## BiSn8Be8As12P3(22-3) [C2, #5]
r²SCAN results
remark: may be polar
surface energy per unit area: 0.85 J/m²